formula	symmetry	system	functional	result
Mo3PtB4	Pmmm	[100] axis strained by +1.5%, remaining dimensions unchanged	WC	electronic density of states near the Fermi level (within about 0.2 eV) 0.495 states/eV per atom
Ti3IrCu2Al3	P-62m	at 12 GPa	DFT (LDA)	electronic density of states near the Fermi level (within about 0.2 eV) 0.817 states/eV per atom
HfCo2NiSi5	P3m1	under uniaxial strain of +1.6% in the [0001] direction	DFT (LDA)	electronic density of states near the Fermi level (within about 0.2 eV) 0.388 states/eV per atom
HfNb3C3Si	R3m	-	DFT (r2SCAN)	electronic density of states near the Fermi level (within about 0.2 eV) 0.450 states/eV per atom
SrIr2P2	I4/mmm	[110] axis strained by +3%, remaining dimensions unchanged	hybrid DFT (HSE06)	electronic density of states near the Fermi level (within about 0.2 eV) 0.335 states/eV per atom; strain energy 16.21 meV per atom; uniaxial stress (tension positive) 8.906 GPa
Mo4AuGeC2	P-6m2	-	r²SCAN+SOC	electronic density of states near the Fermi level (within about 0.2 eV) 0.541 states/eV per atom
NbMoAgAl5	Pmm2	-	DFT-PBEsol	electronic density of states near the Fermi level (within about 0.2 eV) 0.341 states/eV per atom; shear modulus (VRH average) 89.80 GPa; modulus of elasticity (Hill average) 222.2 GPa; ν (Hill average) 0.237; polycrystalline longitudinal elastic wave velocity v_l 6.711 km s⁻¹; transverse elastic wave velocity in the polycrystal 3.939 km s⁻¹
D019 WIr3	-	-	DFT-PBEsol	electronic density of states near the Fermi level (within about 0.2 eV) 0.523 states/eV per atom
Au2CoSn	P4/mmm	-	optB88-vdW+SOC	electronic density of states near the Fermi level (within about 0.2 eV) 1.252 states/eV per atom; maximum atom-resolved spin moment 1.485 Bohr magnetons; maximum absolute local orbital moment 0.211 Bohr magnetons
TaAg	P4/nmm	using the TaPd cell parameters	DFT (r2SCAN)	electronic density of states near the Fermi level (within about 0.2 eV) 0.810 states/eV per atom; mean carrier speed at the Fermi energy 4.159 10⁵ m/s
Mg2CoCuO6	R3	-	DFT (LDA)	electronic density of states near the Fermi level (within about 0.2 eV) 0.822 states/eV per atom; spin polarisation in the vicinity of the Fermi level -11.89 %; maximum atom-resolved spin moment 0.801 Bohr magnetons
Ni3Te4	R-3m	-	DFT-PBEsol	electronic density of states near the Fermi level (within about 0.2 eV) 0.689 states/eV per atom; shear modulus (VRH average) 23.27 GPa; modulus of elasticity (Hill average) 63.64 GPa; ν (Hill average) 0.367; polycrystalline longitudinal elastic wave velocity v_l 3.654 km s⁻¹; transverse elastic wave velocity in the polycrystal 1.672 km s⁻¹
RbKInSb	P-6m2	-	revTPSS	electronic density of states near the Fermi level (within about 0.2 eV) 0.523 states/eV per atom
V4CuNi3	Fmm2	+1.5% (001) biaxial strain	TM	electronic density of states near the Fermi level (within about 0.2 eV) 1.186 states/eV per atom
HfTa2Si2	P4/mbm	-	WC	electronic density of states near the Fermi level (within about 0.2 eV) 0.218 states/eV per atom
CaCrRh2	P4/mmm	6 GPa	DFT-PBEsol	electronic density of states near the Fermi level (within about 0.2 eV) 0.766 states/eV per atom; mean carrier speed at the Fermi energy 3.294 10⁵ m/s; spin polarisation in the vicinity of the Fermi level 33.01 %; maximum atom-resolved spin moment 1.817 Bohr magnetons; MAE per atom (> 0 for easy axis) 0.067 meV per atom; magneto-crystalline anisotropy energy (MAE) per volume (positive values favour an easy axis) 0.710 MJ/m³